1. B4PAsSb2 (space group R3m), uniaxial [11-20] strain of +1%: HSE06 average transverse strain -0.140 %
2. zinc aluminum selenide (space group P-42m), uniaxial [110] strain of +0.75%: r2SCAN average transverse strain -0.170 %
3. Mg3ZnO4 (space group P-6m2), uniaxial [11-20] strain of +2%: r2SCAN average transverse strain -0.789 %
4. InGa6P5As2 (space group R3m), uniaxial [11-20] strain of -1.5%: HSE06 average transverse strain 0.330 %
5. PbB2SnO6 (space group R-3), uniaxial [0001] strain of +1%: r2SCAN average transverse strain -0.249 %
6. CdI2-type silicon disulfide (space group P-3m1), uniaxial [11-20] strain of +1%: HSE06+D3 average transverse strain -0.176 %
7. CsKBrI (space group R3m), uniaxial [0001] strain of +2%: r2SCAN average transverse strain -0.764 %
8. InGaAl2N4 (space group R-3m), uniaxial [0001] strain of -3%: r2SCAN average transverse strain 0.475 %